According to DFT-PBEsol, a (100) slab of CaNiZnP₂ [I-4m2, #119] (7.7 Å thick) (remark: doubtful) has an electronic DOS in a window of about ±0.2 eV centered on the Fermi energy of 0.491 states/eV per atom.
According to PW91, Sc₃CoC₄ [Immm, #71] has an electronic DOS in a window of about ±0.2 eV centered on the Fermi energy of 0.372 states/eV per atom.
According to rev-vdW-DF2, a (10-10) slab of 1T-palladium ditelluride (17.7 Å thick) has an electronic DOS in a window of about ±0.2 eV centered on the Fermi energy of 0.453 states/eV per atom.
According to PW91, a (11-20) slab of SnGe₄C [P3m1, #156] (3.9 Å thick) has an electronic DOS in a window of about ±0.2 eV centered on the Fermi energy of 0.711 states/eV per atom.
According to DFT-PBEsol, Ta₄VC₅ [Immm, #71] has an electronic DOS in a window of about ±0.2 eV centered on the Fermi energy of 0.396 states/eV per atom.
According to DFT-PBE, BaSrMg₂ [Cm, #8] has an electronic DOS in a window of about ±0.2 eV centered on the Fermi energy of 0.889 states/eV per atom and an average band velocity magnitude at EF of 3.713 10⁵ m/s.
At the PW91 level, a (001) slab of C54 titanium disilicide (10.6 Å thick) shows an electronic DOS in a window of about ±0.2 eV centered on the Fermi energy of 0.569 states/eV per atom.
According to DFT (LDA), Y₂C₂IBr [Cm, #8] has an electronic DOS in a window of about ±0.2 eV centered on the Fermi energy of 0.281 states/eV per atom.